crystal & symmetry & theory & remark & total magnetic moment per atom [μB/atom] \\
\hline
MgTi4N4 & I4/m & DFT (r2SCAN) & - & 0.00 \\
SrPbNdCoTi2O9 & P3c1 & r²SCAN+rVV10 & 4f moments left out & 0.00 \\
PbPt$_{2}$Te$_{3}$ & P$\bar{3}$m1, #164 & r²SCAN+rVV10 & - & 0.00 \\
HfGe$_{2}$ & Fddd, #70 & DFT (r2SCAN) & - & 0.00 \\
Ac$_{2}$AgSbSe$_{5}$ & Pnma, #62 & r²SCAN+rVV10 & - & 0.00 \\
Ba$_{10}$HgPtV$_{6}$O$_{24}$ & P$\bar{3}$, #147 & r²SCAN+U & - & 0.00 \\
LiSc$_{2}$CoC$_{4}$ & Immm, #71 & DFT (PBEsol) & - & 0.00 \\
Ni$_{3}$MnO$_{4}$ & Cmmm, #65 & r²SCAN+U & - & 0.00 \\
KBa$_{7}$Fe$_{2}$Ti$_{3}$Nb$_{3}$O$_{24}$ & R3m, #160 & r²SCAN+U & - & 0.00 \\
OsGaAl$_{2}$ & P4$_{2}$/mnm, #136 & DFT (r2SCAN) & - & 0.00 \\
Zr$_{5}$Al$_{4}$ & P6$_{3}$/mcm, #193 & DFT (r2SCAN) & - & 0.00 \\
HfCl2 & P63/mmc & r²SCAN+rVV10 & - & 0.00 \\
Hf4Ru7As6 & Im-3m & DFT (PBEsol) & - & 0.00 \\
GeWO$_{5}$ & I$\bar{4}$, #82 & DFT (r2SCAN) & - & 0.00 \\
Ir$_{2}$MnSi & I4/mmm, #139 & DFT (r2SCAN) & - & 0.00 \\
MgBeGeSiN$_{4}$ & Pc, #7 & DFT (r2SCAN) & - & 0.00 \\